[r2SCAN with semicore states] a-In–Ga–Zn–O with cation ratio In:Ga:Zn = 3:2:1, O atom (bonded to 2 In and 2 Ga at 1.88 to 2.29 Å), pristine structure from quench run 7 (remark: such values missed their lab check; a learned potential made the glass): ¹⁷O NMR quadrupolar coupling parameter C_Q = 3.29 MHz
[LAK on r2SCAN geometries] a-In–Ga–Zn–O with cation ratio In:Ga:Zn = 1:2:1, O atom (bonded to 3 Ga and 1 Zn; to 3 Ga without the defect; 3.24 Å from the defect) at an O vacancy (charge 0; the missing O was bonded to 1 In and 2 Ga; nearest metals Ga at 1.6 Å, In at 1.9 Å, Ga at 2.4 Å, Zn at 2.8 Å and In at 3.6 Å) (remark: such values missed their lab check; a learned potential made the glass): ¹⁷O NMR quadrupolar coupling parameter C_Q = 4.64 MHz
[r2SCAN meta-GGA] a-InZnO (In:Zn = 1:5), O atom (bonded to 1 In and 3 Zn; to 2 In and 2 Zn without the defect; 2.79 Å from the defect) at an O vacancy with one H 4.0 Å away (charge -1; as H on metal; the missing O was bonded to 4 Zn; the metals nearest to the vacant site are In at 1.9 Å, Zn at 2.0 Å, Zn at 2.0 Å, Zn at 2.0 Å and In at 3.2 Å) (remark: such values missed their lab check; a learned potential made the glass; it may ionize in a larger cell; metals trap two of the electrons, and in HSE06 such forms are almost never as stable as charge +1): ¹⁷O NMR quadrupolar coupling parameter C_Q = -2.78 MHz, quadrupolar asymmetry parameter ηQ = 0.30
[LAK on r2SCAN geometries] a-GaZnO (Ga:Zn = 1:1), O atom (bonded to 2 Ga and 1 Zn at 1.86 to 2.01 Å), pristine structure from quench run 6 (remark: such values missed their lab check; a learned potential made the glass): ¹⁷O NMR quadrupolar coupling parameter C_Q = 4.49 MHz
[HSE06 on r2SCAN geometries] a-GaZnO (Ga:Zn = 1:5), O atom (bonded to 4 Zn; 3.84 Å from the defect) at interstitial H (charge -1; as a hydroxyl; nearest metals Ga at 2.4 Å, Zn at 2.4 Å, Zn at 2.8 Å, Zn at 3.0 Å and Zn at 3.1 Å) (remark: such values missed their lab check; a learned potential made the glass; metals trap two of the electrons, and in HSE06 such forms are almost never as stable as charge +1; includes a lasting rearrangement of the glass): ¹⁷O NMR quadrupolar coupling parameter C_Q = -1.92 MHz
[r2SCAN with semicore states] a-GaZnO (Ga:Zn = 5:1), O atom (bonded to 3 Ga at 1.86 to 1.98 Å), pristine structure from quench run 4 (remark: such values missed their lab check; a learned potential made the glass): ¹⁷O NMR quadrupolar coupling parameter C_Q = 6.12 MHz
[LAK on r2SCAN geometries] a-GaZnO (Ga:Zn = 2:1), O atom (bonded to 2 Ga and 1 Zn; 2.92 Å from the defect) at interstitial H (charge -1; as H on metal; nearest metals Ga at 1.6 Å, Zn at 1.9 Å, Ga at 3.0 Å, Ga at 3.3 Å and Ga at 3.6 Å) (remark: such values missed their lab check; a learned potential made the glass; usually not the lowest form at this charge; includes a lasting rearrangement of the glass): ¹⁷O NMR quadrupolar coupling parameter C_Q = 4.91 MHz
[r2SCAN meta-GGA] a-InZnO (In:Zn = 1:2), O atom (bonded to 2 In and 2 Zn; 3.35 Å from the defect) at an O vacancy (charge 0; the missing O was bonded to 2 In and 1 Zn; nearest metals In at 1.6 Å, Zn at 1.6 Å, In at 2.1 Å, Zn at 2.9 Å and Zn at 3.2 Å) (remark: such values missed their lab check; a learned potential made the glass): ¹⁷O NMR quadrupolar coupling parameter C_Q = -3.58 MHz, quadrupolar asymmetry parameter ηQ = 0.17
[LAK on r2SCAN geometries] reduced-density amorphous InGaZnO4 (ρ = 4.75 g cm⁻³), O atom (bonded to 1 In and 2 Ga; 3.39 Å from the defect) at an O vacancy (charge +2; the missing O was bonded to 3 In and 1 Ga; nearest metals In at 2.0 Å, In at 2.2 Å, Ga at 2.4 Å, In at 2.8 Å and Zn at 3.6 Å) (remark: such values missed their lab check; a learned potential made the glass; includes a lasting rearrangement of the glass): ¹⁷O NMR quadrupolar coupling parameter C_Q = 4.69 MHz
[LAK on r2SCAN geometries] a-In–Ga–Zn–O with cation ratio In:Ga:Zn = 3:1:2, O atom (bonded to 2 In and 2 Zn; 2.96 Å from the defect) at an O vacancy (charge 0; the missing O was bonded to 2 In, 1 Ga and 1 Zn; nearest metals In at 1.7 Å, Ga at 1.8 Å, In at 2.7 Å, Zn at 2.7 Å and Ga at 3.6 Å) (remark: such values missed their lab check; a learned potential made the glass): ¹⁷O NMR quadrupolar coupling parameter C_Q = -3.76 MHz
[HSE06 on r2SCAN geometries] a-In–Ga–Zn–O with cation ratio In:Ga:Zn = 5:1:6, O atom (bonded to 1 In, 1 Ga and 2 Zn; 2.90 Å from the defect) at interstitial H (charge +1; as a hydroxyl; nearest metals Ga at 2.6 Å, In at 2.7 Å, In at 2.8 Å, In at 2.9 Å and Zn at 3.3 Å) (remark: such values missed their lab check; a learned potential made the glass): ¹⁷O NMR quadrupolar coupling parameter C_Q = -2.84 MHz
[HSE06 on r2SCAN geometries] a-InGaO (In:Ga = 1:5), O atom (of a hydroxyl; neighbours Ga at 1.95 Å (which has 4 O), In at 2.23 Å (6 O); H at 0.982 Å; 0.98 Å from the defect) at an O vacancy holding two H (charge +2; as one H on metal and a hydroxyl; the missing O was bonded to 1 In and 2 Ga; nearest metals Ga at 1.8 Å, Ga at 1.9 Å, In at 2.3 Å, Ga at 3.1 Å and Ga at 3.3 Å) (remark: such values missed their lab check; a learned potential made the glass; the sign means little, as η is near 1): ¹⁷O NMR quadrupolar coupling parameter C_Q = 5.73 MHz, quadrupolar asymmetry parameter ηQ = 0.81
[r2SCAN meta-GGA] a-InZnO (In:Zn = 1:3), O atom (bonded to 1 In and 3 Zn; 3.20 Å from the defect) at an O vacancy (charge 0; the missing O was bonded to 1 In and 3 Zn; nearest metals Zn at 1.8 Å, Zn at 1.9 Å, In at 2.2 Å, Zn at 2.8 Å and Zn at 3.4 Å) (remark: such values missed their lab check; a learned potential made the glass): ¹⁷O NMR quadrupolar coupling parameter C_Q = 3.24 MHz, quadrupolar asymmetry parameter ηQ = 0.39
[LAK on r2SCAN geometries] a-In–Ga–Zn–O with cation ratio In:Ga:Zn = 1:3:6, O atom (bonded to 1 In, 1 Ga and 2 Zn; to 1 In, 1 Ga and 1 Zn without the defect; 2.98 Å from the defect) at an O vacancy (charge +2; the missing O was bonded to 1 Ga and 2 Zn; nearest metals Zn at 2.3 Å, Zn at 2.4 Å, Zn at 2.9 Å, Ga at 3.0 Å and Ga at 3.1 Å) (remark: such values missed their lab check; a learned potential made the glass; includes a lasting rearrangement of the glass; the sign means little, as η is near 1): ¹⁷O NMR quadrupolar coupling parameter C_Q = -3.19 MHz
[r2SCAN meta-GGA] a-InGaO (In:Ga = 2:1), O atom (bonded to 1 In and 2 Ga; 3.56 Å from the defect) at interstitial H (charge +1; as a hydroxyl; nearest metals In at 2.5 Å, In at 2.6 Å, In at 2.7 Å, In at 2.7 Å and Ga at 3.2 Å) (remark: such values missed their lab check; a learned potential made the glass): ¹⁷O NMR quadrupolar coupling parameter C_Q = 5.20 MHz, quadrupolar asymmetry parameter ηQ = 0.17
[HSE06 on r2SCAN geometries] a-In–Ga–Zn–O with cation ratio In:Ga:Zn = 1:4:1, O atom (bonded to 2 Ga and 1 Zn; 2.54 Å from the defect) at an O vacancy holding one H (charge +1; as H on metal; the missing O was bonded to 3 Ga and 1 Zn; nearest metals Ga at 1.8 Å, Ga at 2.0 Å, Ga at 2.4 Å, Zn at 2.6 Å and Ga at 3.6 Å) (remark: such values missed their lab check; a learned potential made the glass): ¹⁷O NMR quadrupolar coupling parameter C_Q = 6.18 MHz